Calculated properties

W<sub>2</sub>Mo in Fmmm, +3% uniaxial strain along [100]; PET-OMat-S (machine-learned potential); volume: 16.3 A^3/atom
B<sub>2</sub>NP in P-3m1, at 1 GPa; r2SCAN+rVV10; volume: 10.5 A^3/atom